First-principles data

BiTeI (bismuth telluride iodide) [P3m1, #156], atomically thin sheet, 2L by PBE+D3(BJ) -> hole mass (harmonic mean over directions) 0.753 m_e
theta-aluminium oxide, (100)-oriented surface, 5.8 Å slab by MACE-MPA-0 (machine-learned potential) -> surface energy 0.58 J/m2; vs lab value: Al2O3 (phase not stated): mean surface energy = 0.905 J/m² (polycrystal)
SrAu₅ [P6/mmm, #191], neutral Au monovacancy (8-fold site), 36-atom host supercell, Au-rich regime by PBE+D3(BJ) (remark: doubtful: it includes the strain energy of another functional's geometry) -> defect formation energy 0.90 eV
Zr₂CSn MAX phase [P6₃/mmc, #194], (112̄0)-oriented surface, 8.4 Å slab by DFT (r2SCAN) -> work function 3.50 eV
FeB (iron monoboride) [Pnma, #62], (001)-oriented surface, 7.9 Å slab by DFT (LDA) -> net moment 0.76 μB/atom
ZrTiO₄ (zirconium titanate) [Pmma, #51], (100)-oriented surface, 9.7 Å slab by LDA+U (remark: doubtful: it includes the strain energy of another functional's geometry) -> surface energy 1.19 J/m2
In₄AsP₃ [P4̄3m, #215] by DFT (PBE) -> density 4.787 g/cm³, mean distance to the nearest neighbour 2.597 Å, lattice constant a 6.014 Å, mean distance from P to its 4 nearest neighbours 2.590 Å
Ga₂AlPAs₂ [I4̄m2, #119] by DFT (PBEsol) (remark: doubtful) -> mean electronic relative permittivity 11.37, long-wavelength refractive index (mean over directions) 3.372
Sc₂InN₃ [P3̄m1, #164], (101̄0)-oriented surface, 8.4 Å slab by DFT (PBE) -> electron affinity 3.46 eV
Li3N [P6/mmm], (10-10) surface, 12.5 Å film by DFT (r2SCAN) (remark: doubtful: it includes the strain energy of another functional's geometry) -> surface energy 0.56 J/m2
dhcp cobalt, (0001)-oriented surface, 18.2 Å slab by DFT (LDA) -> density of states within about 0.2 eV of the Fermi level 0.939 states/eV per atom, spin polarisation near the Fermi level -63.75 %, largest spin moment on one atom 1.682 μB
AgCuNiSn [F-43m], (110) surface, 8.9 Å film by DFT (LDA) -> density of states within about 0.2 eV of the Fermi level 0.455 states/eV per atom